Simulation summary

With r²SCAN ΔSCF on r²SCAN+rVV10 geometries, we obtain for a Hf atom (in C6H18HfN3; bonded to 3 N, and to 2 O of the surface) of the adsorbed product of the step O-H* + HfCp(NMe2)3 → O-Hf(NMe2)3* + CpH on hydroxylated (-111) surface of monoclinic HfO2 with 2.3 terminal and 2.3 bridging OH groups per nm² (θ = 0.76 nm⁻²) (remark: its lab check passed, but had no case like this; its calibration, in a metal, may not carry over; the product may have lower forms; less sure for a transition metal in a compound) an E_B(Hf 4f7/2) (adsorbate-free surface E_vac = 0, calibrated to one experimental line) of 20.61 eV.

With ωB97M-V//r²SCAN+rVV10, we obtain for AlMe3 adsorbed on fluorinated hexagonal La2O3(0001), with 15.0 F per nm² (adsorbed without dissociation, 0.83/nm²) (remark: not checked against measurements; one of several forms of this termination; counts from the monomer, though the vapour can be largely dimers; the surface is metastable, as it has a lower form) an adsorption energy (negative if bound) of -1.43 eV.

With r²SCAN+rVV10, we obtain for the reaction O-H* + Mo(MeCp)(CO)2(NO) → O-Mo(CO)2(NO)* + MeCpH (Mo(MeCp)(CO)2(NO) = dicarbonyl(methylcyclopentadienyl)(nitrosyl)molybdenum) on (0001) surface of β-Si3N4 with 6.0 OH and 6.0 NH groups per square nanometre (1.50 nm² supercell) (remark: this method missed its lab check on barriers; a higher saddle may lie on the way; an unconfirmed saddle; the slab has a lower form) an E_TS − E_IS, with the adsorbed state as initial state (IS) of 1.58 eV and a transition-state energy relative to the separated reactants of 0.76 eV.

Calculations on an aluminum-for-zirconium substitution (Al(Zr)) in ordered Hf0.5Zr0.5O2 in Cmmm (best-case growth conditions for incorporation, μ_Al = -6.62 eV and μ_Zr = -9.04 eV with the elemental standard states as zero) with r²SCAN with HSE06 band edges + a polaron self-interaction correction (remark: the host itself is unstable; the chemical potentials are unsure; not checked against measurements) yield a defect formation energy at the valence band maximum (q = 0) of 2.15 eV.

Calculations on an O atom (bonded to 3 In and 1 Zn; 2.76 Å from the defect) at interstitial H (charge -1; as a hydroxyl; nearest metals Zn at 2.5 Å, In at 2.5 Å, In at 2.5 Å, In at 2.7 Å and Zn at 2.9 Å) in amorphous oxide with a metal composition of In:Ga:Zn = 4:2:3 with r²SCAN (remark: such values missed their lab check; a learned potential made the glass; it may ionize in a larger cell; metals trap two of the electrons, and in HSE06 such forms are almost never as stable as charge +1; the sign means little, as η is near 1) yield an oxygen-17 quadrupolar coupling C_Q of -1.65 MHz and a η (EFG) of 0.90.

With ωB97X-D3(BJ), we obtain for gaseous [(LiCl)2]⁺ (doublet, cation of: lithium chloride dimer) a lithium–lithium distance of 3.779 Å and a closest Li-Cl distance of 2.299 Å.

Calculations on the Mg(OH)⁺ + Cl + 2e⁻ channel in electron ionization of gaseous MgCl(OH) with CCSD(T)//ωB97X-D3(BJ) (remark: not checked against measurements) yield a 0 K thermochemical threshold energy of 12.19 eV.

With r²SCAN-D4//ωB97X-D3(BJ), we obtain for the reactant complex of the gas-phase protolysis Ir(C2H4)2Cp + HCl → Ir(C2H4)2Cl + CpH (in the singlet electronic state) (remark: not checked against measurements) a H_rel (298 K, separated reactants as zero) of -33.7 kJ/mol.

With PBE0-D3(BJ), we obtain for the gas-phase reaction Ga(NEt2) → GaH + EtN=CHMe an imaginary frequency of the transition state (absolute value) of 175 cm⁻¹, a d(C-H) of the breaking bond in the transition state of 2.021 Å, a d(Ga-N) of the breaking bond in the transition state of 2.255 Å and a forming Ga-H bond length in the transition state of 1.727 Å.

With LAK on r²SCAN geometries, we obtain for an O atom (bonded to 2 In and 2 Zn; to 1 In, 1 Ga and 2 Zn without the defect; 3.48 Å from the defect) at interstitial H (charge -1; as a hydroxyl; nearest metals In at 2.6 Å, In at 2.6 Å, Ga at 2.7 Å, Zn at 2.8 Å and In at 3.1 Å) in amorphous In-Ga-Zn oxide (In:Ga:Zn = 3:1:2) (remark: such values missed their lab check; a learned potential made the glass; it may ionize in a larger cell; metals trap two of the electrons, and in HSE06 such forms are almost never as stable as charge +1) an oxygen-17 quadrupolar coupling C_Q of 3.04 MHz.

Calculations on a vanadium-for-zirconium substitution in monoclinic zirconium oxide in P21/c (charge +1, atom: O with 3 Zr at 2.06 to 2.14 Å, 2.8 Å from the defect) with HSE06 ΔSCF on r²SCAN geometries (remark: such values missed their lab check) yield a ΔE_B(O 1s) relative to the same site in the perfect lattice of -0.43 eV and an O 1s XPS chemical shift vs. the mean of all oxygen sites in the defect-free crystal of -0.18 eV.

With transition-state theory on ωB97M-V//r²SCAN+rVV10, we obtain for tetrakis(dimethylamido)hafnium adsorbed on a full inhibitor layer of (3-aminopropyl)triethoxysilane (bound by APTES + H* → SiC7H18NO2* + C2H6O; 1.4 per nm²) on amorphous SiO2 with 4.1 OH per nm² (1.45 nm² cell) (remark: not checked against measurements; one patch of a glass that a learned potential made; the slab has a lower form; with estimated vibrations) an activation energy for molecular desorption from the Arrhenius equation at 250 °C of 0.75 eV, a base-10 logarithm of the rate constant for desorption of the intact molecule in s⁻¹ at 150 °C of 10.2, a base-10 logarithm of the rate constant for desorption of the intact molecule in s⁻¹ at 250 °C of 11.9 and a base-10 logarithm of the rate constant for desorption of the intact molecule in s⁻¹ at 350 °C of 13.0.